DFT results

r²SCAN predicts that Sr2Pd4Ga3 (space group Cmce) has a number of electrons in occupied 4d states per Pd atom of 9.4, a palladium 4d band centre (filled states only, Fermi level at zero) of -3.26 eV, a number of electrons in occupied 4s states per Ga atom of 1.3, a gallium 4s band centre (filled states only, Fermi level at zero) of -6.53 eV, a number of electrons in occupied 4p states per Ga atom of 2.3 and a gallium 4p band centre (filled states only, Fermi level at zero) of -2.81 eV.

r2SCAN+rVV10 predicts that C19H14O2S3 (space group P-1) has a number of electrons in occupied 2p states per C atom of 2.8, an occupied C 2p band center relative to the valence band maximum of -5.27 eV, a number of electrons in occupied 1s states per H atom of 0.7, an occupied H 1s band center relative to the valence band maximum of -6.10 eV, a number of electrons in occupied 2p states per O atom of 4.6 and an occupied O 2p band center relative to the valence band maximum of -3.95 eV.

r²SCAN predicts that YRh5Sn2 (space group Immm) has a number of electrons in occupied 4d states per Y atom of 1.9, an yttrium 4d band centre (filled states only, Fermi level at zero) of -2.43 eV, a number of electrons in occupied 4d states per Rh atom of 8.4, a rhodium 4d band centre (filled states only, Fermi level at zero) of -2.31 eV, a number of electrons in occupied 5s states per Sn atom of 1.4 and a tin 5s band centre (filled states only, Fermi level at zero) of -7.93 eV.

r²SCAN gives InTa3O9 (space group Pnma) a number of electrons in occupied 2p states per O atom of 4.9 and an occupied O 2p band center relative to the valence band maximum of -3.08 eV.

r2SCAN+U predicts that SrLa2Fe2O7 (space group I4/mmm) has a number of electrons in occupied 5d states per La atom of 1.2, an occupied La 5d band center relative to the valence band maximum of -2.73 eV, a number of electrons in occupied 4f states per La atom of 0.2, an occupied La 4f band center relative to the valence band maximum of -1.94 eV, a number of electrons in occupied 3d states per Fe atom of 5.7 and an occupied Fe 3d band center relative to the valence band maximum of -5.40 eV.

r2SCAN+rVV10 predicts that C24H30B2N2O2 (space group P-1) has a number of electrons in occupied 2p states per C atom of 2.8, an occupied C 2p band center relative to the valence band maximum of -5.13 eV, a number of electrons in occupied 1s states per H atom of 0.7, an occupied H 1s band center relative to the valence band maximum of -5.61 eV, a number of electrons in occupied 2p states per B atom of 1.6 and an occupied B 2p band center relative to the valence band maximum of -4.80 eV.

r²SCAN predicts that La3AgAu2 (space group P4/mmm) has a number of electrons in occupied 5d states per Au atom of 9.5 and a gold 5d band centre (filled states only, Fermi level at zero) of -4.87 eV.

r²SCAN predicts that RaSrTa2O7 (space group Immm) has a number of electrons in occupied 5d states per Ta atom of 2.4, an occupied Ta 5d band center relative to the valence band maximum of -3.63 eV, a number of electrons in occupied 2p states per O atom of 5.0 and an occupied O 2p band center relative to the valence band maximum of -2.20 eV.

r²SCAN gives Ca2Rh4GaSn3 (space group P-4m2) a number of electrons in occupied 4d states per Rh atom of 8.6, a rhodium 4d band centre (filled states only, Fermi level at zero) of -2.43 eV, a number of electrons in occupied 4s states per Ga atom of 1.3, a gallium 4s band centre (filled states only, Fermi level at zero) of -6.57 eV, a number of electrons in occupied 4p states per Ga atom of 2.2 and a gallium 4p band centre (filled states only, Fermi level at zero) of -3.21 eV.

r²SCAN gives Mg4(CN2)N2 (space group Pnma) a number of electrons in occupied 2p states per C atom of 2.0, an occupied C 2p band center relative to the valence band maximum of -6.87 eV, a number of electrons in occupied 2p states per N atom of 4.6 and an occupied N 2p band center relative to the valence band maximum of -3.12 eV.

r2SCAN+rVV10 gives C19H12N2O2 (space group C2221) a number of electrons in occupied 2p states per C atom of 2.7, an occupied C 2p band center relative to the valence band maximum of -4.89 eV, a number of electrons in occupied 1s states per H atom of 0.7, an occupied H 1s band center relative to the valence band maximum of -5.73 eV, a number of electrons in occupied 2p states per O atom of 4.6 and an occupied O 2p band center relative to the valence band maximum of -3.48 eV.

r2SCAN+U+rVV10 predicts that Mn(H2SO4)2(HSO4)2 (space group P2_1/c) has a number of electrons in occupied 2p states per O atom of 4.9 and an occupied O 2p band center relative to the valence band maximum of -4.31 eV.

r2SCAN+U gives Cs2LaPuO6 (space group Fm-3m) a number of electrons in occupied 5p states per Cs atom of 5.9, an occupied Cs 5p band center relative to the valence band maximum of -6.24 eV, a number of electrons in occupied 5d states per La atom of 1.1, an occupied La 5d band center relative to the valence band maximum of -2.41 eV, a number of electrons in occupied 4f states per La atom of 0.2 and an occupied La 4f band center relative to the valence band maximum of -1.35 eV.

r²SCAN gives NbW2B4 (space group Immm) a number of electrons in occupied 4d states per Nb atom of 4.2, a niobium 4d band centre (filled states only, Fermi level at zero) of -4.69 eV, a number of electrons in occupied 5d states per W atom of 4.9, a tungsten 5d band centre (filled states only, Fermi level at zero) of -4.30 eV, a number of electrons in occupied 2p states per B atom of 2.5 and a boron 2p band centre (filled states only, Fermi level at zero) of -6.20 eV.

r²SCAN gives rocksalt ErS a number of electrons in occupied 5d states per Er atom of 2.3, a number of electrons in occupied 3p states per S atom of 4.6 and a sulfur 3p band centre (filled states only, Fermi level at zero) of -5.82 eV.

r2SCAN+rVV10 gives PON9 (space group P21/c) a number of electrons in occupied 3p states per P atom of 1.5, an occupied P 3p band center relative to the valence band maximum of -7.01 eV, a number of electrons in occupied 2p states per O atom of 4.9, an occupied O 2p band center relative to the valence band maximum of -2.09 eV, a number of electrons in occupied 2p states per N atom of 3.1 and an occupied N 2p band center relative to the valence band maximum of -4.42 eV.

r²SCAN predicts that SiO2 (space group P2_12_12_1) has a number of electrons in occupied 3p states per Si atom of 0.9, an occupied Si 3p band center relative to the valence band maximum of -4.60 eV, a number of electrons in occupied 2p states per O atom of 5.2 and an occupied O 2p band center relative to the valence band maximum of -2.71 eV.

r2SCAN+U predicts that TiVF6 (space group Fm-3m) has a number of electrons in occupied 3d states per Ti atom of 1.7, an occupied Ti 3d band center relative to the valence band maximum of -6.72 eV, a number of electrons in occupied 3d states per V atom of 3.2, an occupied V 3d band center relative to the valence band maximum of -1.17 eV, a number of electrons in occupied 2p states per F atom of 5.6 and an occupied F 2p band center relative to the valence band maximum of -6.24 eV.

r²SCAN gives ErAuSn (space group P6_3mc) a number of electrons in occupied 5p states per Sn atom of 3.2 and a tin 5p band centre (filled states only, Fermi level at zero) of -3.41 eV.

r2SCAN+rVV10 gives C16H32Cl2Ga2N2O2 (space group P-1) a number of electrons in occupied 3p states per Cl atom of 5.5 and an occupied Cl 3p band center relative to the valence band maximum of -1.74 eV.

r²SCAN gives TaSbO4 (space group Pna2_1) a number of electrons in occupied 2p states per O atom of 4.9 and an occupied O 2p band center relative to the valence band maximum of -2.98 eV.

r2SCAN+U predicts that CsMoP2O7 (space group P2_1/c) has a number of electrons in occupied 5p states per Cs atom of 6.0, an occupied Cs 5p band center relative to the valence band maximum of -7.07 eV, a number of electrons in occupied 4d states per Mo atom of 4.0, an occupied Mo 4d band center relative to the valence band maximum of -2.61 eV, a number of electrons in occupied 3p states per P atom of 1.1 and an occupied P 3p band center relative to the valence band maximum of -6.55 eV.

r²SCAN predicts that Nb12InGa3 (space group Pmmm) has a number of electrons in occupied 4s states per Ga atom of 1.0, a gallium 4s band centre (filled states only, Fermi level at zero) of -7.05 eV, a number of electrons in occupied 4p states per Ga atom of 2.3 and a gallium 4p band centre (filled states only, Fermi level at zero) of -2.68 eV.

r²SCAN gives Sc7InS5 (space group Cmcm) a number of electrons in occupied 3d states per Sc atom of 2.0, a scandium 3d band centre (filled states only, Fermi level at zero) of -2.85 eV, a number of electrons in occupied 5s states per In atom of 1.3, an indium 5s band centre (filled states only, Fermi level at zero) of -5.81 eV, a number of electrons in occupied 5p states per In atom of 2.8 and an indium 5p band centre (filled states only, Fermi level at zero) of -1.82 eV.